First-principles data

## α-cristobalite SiO₂(101) surface with 4.9 single silanol groups per nm², band of the bend of OH bonded to Mo and Si (one mode per cell) at the reacting site after the step O-MoOCl3* + H → O-MoOCl2* + HCl (earlier: MoOCl4 binds at O-H and loses Cl as HCl), 1.6 nm² cell
DFT (PBEsol) results
remark: not checked against measurements; the product may have lower forms
IR band intensity per simulation cell (electric field along the surface normal): 91 km/mol

## otherwise H-covered Si(110), band of the Si-H stretch of SiH bonded to Ge and two Si (one mode per cell) beside the reacting site before the step PH3(g) → PH2* + H* (at two bonded surface atoms (bare Ge and bare Ge)), 1.3 nm² cell
rev-vdW-DF2 results
remark: not checked against measurements
IR band intensity per simulation cell (electric field along the surface normal): 5.8 km/mol